Compound & Space group & Case & Functional & Result \\
\hline
tetragonal Ba$_{4}$Ga$_{4}$Al$_{3}$Si & I$\bar{4}$2m & - & DFT (r2SCAN) & density 4.647 g/cm³; mean distance to the nearest neighbour 2.924 Å; lattice constant a 6.368 Å; lattice constant c 16.52 Å; mean distance from Al to its 4 nearest neighbours 2.713 Å; mean distance from Si to its 4 nearest neighbours 2.703 Å \\
hexagonal HfNbAsP & P$\bar{6}$m2 & on the lattice of HfZrAsP & hybrid DFT (HSE06) & density of states within about 0.2 eV of the Fermi level 0.399 states/eV per atom \\
orthorhombic BaLaCuS$_{2}$Se & Cmcm & - & r2SCAN+D4 & volume 26 Å³/atom \\
triclinic As$_{4}$S$_{3}$O & P1 & +3% biaxial strain in the (001) plane & r2SCAN+D3(BJ) & volume 23 Å³/atom \\
cubic BaMgZn$_{2}$ & Fm$\bar{3}$m & - & MACE-MPA-0 (machine-learned potential) & volume 27 Å³/atom \\
tetragonal Ti$_{3}$RuCoCu & P4mm & - & hybrid DFT (HSE06) & density of states within about 0.4 eV of the Fermi level 0.578 states/eV per atom \\
orthorhombic ordered AlAs$_{0.25}$Sb$_{0.75}$ & Amm2 & - & DFT (LDA) & hole mass (harmonic mean over directions) 0.178 m_e \\
orthorhombic InAlPAs & Pmm2 & -3.6% biaxial strain in the (010) plane, other dimensions held & r2SCANh & calculated smallest direct gap 2.001 eV \\